Within r2SCAN, VFe2Pd (P4/mmm) is found to have a resistivity times mean free path along worst axis of 12.6 ×10⁻¹⁶ Ω m² and a spin polarisation of current of -44 %.

W2CrFe3 (R-3m) was studied in r2SCAN, where its resistivity times mean free path along worst axis equals 14.7 ×10⁻¹⁶ Ω m².